{"compound": "germanium (Ge)", "space_group": "Fd-3m, cubic", "system": "ordered alloy with S on 1 of 16 Ge sites, neutral Ge15S cell of symmetry R3m, in tension along [111], other stresses relaxed", "method": "r2SCAN", "deformation energy ΔE at 1% strain in tension [meV per atom]": 0.7, "deformation energy ΔE at 2.5% strain in tension [meV per atom]": 4.1, "deformation energy ΔE at 5% strain in tension [meV per atom]": 15.5, "deformation energy ΔE at 7.5% strain in tension [meV per atom]": 33.7, "deformation energy ΔE at 10% strain in tension [meV per atom]": 57.9, "deformation energy ΔE at 12.5% strain in tension [meV per atom]": 87.3}
{"compound": "wurtzite zinc monoxide", "system": "defect pair of a substitutional S impurity at the O site and a missing Zn atom, charge -1, spin 1/2, about Cs symmetry, nucleus: Zn with 3 O at 1.95 to 1.96 Å and 1 S at 2.30 Å, 2.3 Å from the atom with the most spin, mean of 2 alike", "method": "r2SCAN on HSE06 geometries", "remark": "this charge is never the stable one", "eQV_zz/h (⁶⁷Zn) [MHz]": 11.5, "Voronoi spin population of the atom [electrons]": 0.021}
{"compound": "m-hafnium(IV) oxide", "system": "defect pair of a substitutional Ca impurity at the Hf site and a missing O atom, charge +1, spin 1/2, on the O site with 3 Hf at a mean 2.08 Å, about C1 symmetry, nucleus: O with 2 Hf at 2.12 to 2.23 Å and 1 Ca at 2.26 Å, with the most spin", "method": "r2SCAN on HSE06 geometries", "remark": "this charge is never the stable one", "¹⁷O quadrupole coupling constant [MHz]": -12.7, "Voronoi spin population of the atom [electrons]": 0.728}
{"compound": "the reaction Si(CH3)3* → Si(CH3)2* + CH3* on Al/Cu-terminated η2-CuAl(001) (axes b < c < a)", "method": "optB88-vdW//rev-vdW-DF2", "remark": "the same calculation in rev-vdW-DF2 missed its lab check", "E_TS − E_IS, with the adsorbed reactant as initial state [eV]": 0.93}
{"compound": "Rh in place of one Pd atom 1.9 Å below the Pd(100) surface", "method": "BEEF-vdW on rescaled rev-vdW-DF2 geometries", "remark": "the same calculation in rev-vdW-DF2 missed its lab check on pure metals", "E_sub (Rh replacing Pd, solid Rh and Pd as references) [eV]": 0.30, "energy change on moving the impurity to this site from an equivalent site 3.9 Å below the surface [eV]": 0.02}
{"compound": "bare θ-TaN(0001), ending in Ta", "system": "ordered monolayer of the thiol C10H5F17S (R-SH → RS* + ½ H2, R = 1H,1H,2H,2H-perfluorodecyl), 2.69 molecules per nm², 1 per cell", "method": "r2SCAN+rVV10 on rev-vdW-DF2 geometries", "remark": "not checked against measurements", "φ (uncoated substrate) [eV]": 5.24}
{"compound": "non-crystalline SiOₓ of composition x = 1.75 (Si40O70 cell)", "system": "one NH3 molecule, at one cell's bottleneck, in a ring of 7 Si and 7 O atoms, centred 1.78 Å from the nearest atom of the undisturbed glass, closest contact N to Si 1.93 Å", "method": "transition-state theory on r2SCAN+rVV10", "remark": "not checked against measurements; the glass is a bond-switching model; uncertain by an order of magnitude or more; a real film may be far more permeable", "log₁₀ gas permeability in mol·m/(m²·s·Pa), that cell, dilute limit, 200 °C": -21.9, "log₁₀ gas permeability in mol·m/(m²·s·Pa), that cell, dilute limit, 400 °C": -20.1, "log₁₀ gas permeability in mol·m/(m²·s·Pa), that cell, dilute limit, 900 °C": -18.2}
{"compound": "pentatitanium trisilicide (Ti5Si3)", "space_group": "P63/mcm, hexagonal", "system": "H trapped at a vacancy of Si, H next to 3 Ti", "method": "r2SCAN", "ħω_min of the three H normal modes (frozen host) [meV]": 85, "H vibrational energy ħω (middle of three modes, frozen host lattice) [meV]": 147, "highest vibrational mode energy ħω of H (host atoms fixed) [meV]": 149}
{"compound": "unsupported 6-cation-layer HfO2 (101) slab cleaved from the tetragonal P42/nmc phase", "system": "indexed on a 3.6 × 3.6 × 5.2 Å cell, bare, doped with 2 In for Hf and 1 O vacancy per 45 Å² cell, dopants in the second cation layer", "method": "r2SCAN+rVV10", "remark": "this method missed its lab check; the doped film is only metastable; the doped film is only metastable with the dopants in the middle; includes a rearrangement of a face with the dopants in the middle", "In segregation energy relative to the film centre, negative when favourable [eV per In]": -0.401}
{"compound": "Zr-doped InP (F-43m, 6.1×10²⁰ cm⁻³, 3.12% of In sites substituted)", "system": "periodic array of neutral dopants, at the undoped r2SCAN+rVV10 lattice, site symmetry -42m, no spin-orbit coupling", "method": "TASK on r2SCAN geometries", "remark": "the same calculation in HSE06 missed its lab check; another form is close in energy, and other methods may prefer it; other states lie between the host-like edges", "theoretical shift in bandgap energy from the undoped to the doped crystal (host-like band edges) [eV]": 0.143}
{"compound": "a-InGaO (In:Ga = 1:1)", "system": "O atom (neighbours Ga at 1.85 Å (which has 4 O), Ga at 1.88 Å (5 O), In at 2.00 Å (5 O); 2.44 Å from the defect) at interstitial H (charge -1; as H on metal; nearest metals Ga at 1.8 Å, In at 2.1 Å, In at 2.3 Å, In at 3.0 Å and Ga at 3.3 Å)", "method": "HSE06 on r2SCAN geometries", "remark": "such values missed their lab check; a learned potential made the glass; usually not the lowest form at this charge", "¹⁷O quadrupole coupling constant (C_Q) [MHz]": 5.11, "electric-field-gradient (EFG) asymmetry η": 0.27}
{"compound": "[Mg(C2H7O7P2)(H2O)4]+ in water", "system": "octahedral, singlet, ligand bound by 2 phosphoryl O, protonated at alcohol O and phosphoryl O ×3; ligand, in any protonation state: 1-hydroxyethane-1,1-diphosphonate", "method": "B3LYP-D4/C-PCM with 12 explicit outer waters", "mean coordination bond length ⟨Mg–O(phosphoryl)⟩ [Å]": 2.045, "d_avg(Mg–OH₂) [Å]": 2.125, "number of hydrogen bonds donated to outer-sphere water molecules": 9, "number of H-bonds accepted from outer-shell waters": 7}
{"compound": "Mg at the Ir(111)/3C-SiC(111) coincidence interface with Si-terminated SiC", "system": "one solute atom per 0.77 nm², matched at 4:3 surface cells, rotated by 30°, SiC strained by 1.9% and 1.9%", "method": "RPBE", "remark": "not checked against measurements; an idealized interface, with no sites tried inside the SiC", "segregation energy at the preferred site with respect to the substitutional position in bulk Ir (negative = exothermic) [eV]": -0.58}
{"compound": "an adlayer of OH on Al/Cu-terminated θ-CuAl2(101)", "system": "1.41 nm² cell", "method": "rev-vdW-DF2", "remark": "the surface itself rearranges; lies above a mixture of thinner and denser layers in rev-vdW-DF2", "surface work function at 2.1 adsorbates/nm² [eV]": 4.02, "Bader net charge per adsorbed species (mean) at 2.1/nm² [e]": -0.91, "surface work function at 4.3 adsorbates/nm² [eV]": 3.90, "Bader net charge per adsorbed species (mean) at 4.3/nm² [e]": -0.92, "surface work function at 6.4 adsorbates/nm² [eV]": 3.61, "Bader net charge per adsorbed species (mean) at 6.4/nm² [e]": -0.91}
{"compound": "a-La2Si2O7", "system": "reaction La-O + HBr → La-Br + H-O of one molecule with one La-O bond, at one 2.41 Å bond picked for a low transition state, with the attacked La bonded to 7 O, and the leaving O to 1 Si and 2 La at angles of 97° and 121° to the bond", "method": "PBE0-D3(BJ) on r2SCAN+rVV10 geometries", "remark": "a learned potential made the glass", "theoretical electronic gap of the cell at k = 0 before the gas molecule enters [eV]": 6.68}
{"compound": "In diffusion within the Σ5 symmetric tilt grain boundary with (210) boundary plane and [001] tilt axis in fcc Rh", "method": "r2SCAN", "remark": "this method missed its lab check", "ΔE_sub of In relative to the most stable In state there [eV]": 0.00, "excess energy of the In_Rh–V_Rh defect complex over the most favorable In state there [eV]": 0.46, "ΔE of the In interstitial or interstitialcy vs. the most stable In configuration there [eV]": 1.14}
{"compound": "4H-carborundum", "system": "defect pair of a substitutional Cl impurity at the C site and a substitutional Mg impurity at the Si site, 4H polytype, charge 0, spin 1/2, on the hexagonal site of C and the quasi-cubic site of Si, about C1 symmetry, nucleus: Cl with 3 Si at 2.21 to 2.47 Å and 1 Mg at 2.32 Å, part of the defect, 2.47 Å from the atom with the most spin", "method": "DD-PBE0 on HSE06 geometries", "remark": "the sign means little, as η is near 1", "³⁵Cl nuclear quadrupole coupling constant e²qQ/h [MHz]": 18.4}
{"compound": "Ir atom dissolved interstitially in amorphous SiBCN with 8% H content", "system": "charge -1, Fermi level at mid-gap, mean over cells' lowest sites", "method": "PBEsol on r2SCAN geometries", "remark": "not checked against measurements; the glass is a bond-switching model; the guest binds to a flaw of the glass in some cells; the glass settled further in some cells", "formation energy in the Ir-rich limit (bulk Ir reference) [eV]": -0.21, "solution energy (atomic Ir reference) [eV]": -8.58}
{"compound": "(V_O + H) near the interface of β-Ga2O3(-201) with overlying amorphous Al2O3", "system": "5.0 Å into the amorphous Al2O3 from interface 1", "method": "TASK", "remark": "one site in one model; the passivant doesn't stay bonded at the defect; the same calculation in HSE06 missed its lab check", "(+3/+1) defect level above E_V of β-Ga2O3 [eV]": 2.23}
{"compound": "2H-WS2", "space_group": "P63/mmc", "system": "Mo on W's site next to a vacancy of S, 2H polytype, at the measured lattice, charge 0", "method": "r2SCAN", "remark": "such values missed their lab check, which had only other elements", "initial-state W 4f core-level binding-energy shift relative to the perfect crystal, averaged over 2 atoms 2.5 Å from the defect center [eV]": 0.00, "initial-state S 2p core-level binding-energy shift relative to the perfect crystal, averaged over 2 atoms 2.5 Å from the defect center [eV]": -0.02, "initial-state S 2p BE shift vs. pristine bulk (one atom, 2.6 Å from defect center) [eV]": -0.12, "initial-state S 2p core-level binding-energy shift relative to the perfect crystal, averaged over 2 atoms 3.3 Å from the defect center [eV]": 0.02, "initial-state W 4f core-level binding-energy shift relative to the perfect crystal, averaged over 2 atoms 3.4 Å from the defect center [eV]": 0.04, "initial-state S 2p core-level binding-energy shift relative to the perfect crystal, averaged over 2 atoms 3.4 Å from the defect center [eV]": 0.07}
{"compound": "alpha-gallium sesquioxide", "space_group": "R-3c, rhombohedral", "system": "substitutional S impurity at the O site", "method": "r2SCAN with HSE06 band edges", "remark": "a further charge may be stable", "maximum stable charge state, q_max [e]": 6, "lowest stable charge state q [e]": 0.00}
{"compound": "gaseous MoH(SiH3)2Cp(CO)2", "method": "ωB97X-D3(BJ)", "dipole moment [D]": 4.49}
{"compound": "a-InZnO (In:Zn = 2:1)", "system": "O atom (bonded to 3 In at 2.06 to 2.14 Å), defect-free, quenched sample 8", "method": "LAK on r2SCAN geometries", "remark": "such values missed their lab check; a learned potential made the glass", "¹⁷O quadrupole coupling constant (C_Q) [MHz]": 4.53}
{"compound": "one Cl atom on free-standing 1H-MoS2 monolayer doped with one O on an upper-face S site", "method": "rev-vdW-DF2 on r2SCAN+rVV10 geometries", "remark": "barely checked against measurements", "E_b (most stable site, vs. free atom, positive when bound) [eV]": 0.99, "deepest-site energy referenced to half the gas-phase Cl2 energy, negative if favorable [eV]": 0.42, "ΔE vs a pristine-sheet adatom (deepest site) [eV]": 0.00}